First-principles data

At the HSE06 level, Br substituting for Se in free-standing monolayer 2H-MoSe2 (remark: a charge is only barely stable; such values missed their lab check) shows a transition level above valence band (0/-1) of 1.94 eV, a transition level below conduction band (0/-1) of 0.04 eV and a transition level relative to the vacuum level (0/-1) of -3.78 eV.
At the HISS level, Mg on Si's site next to a vacancy of C in 4H-SiC (P63mc) (on the hexagonal site of Si and the quasi-cubic site of C, net spin 1 μB at charge +1 and 0 μB at charge 0) (remark: this method missed its lab check) shows a transition level above valence band (+1/0) of 0.60 eV and a transition level below conduction band (+1/0) of 3.08 eV.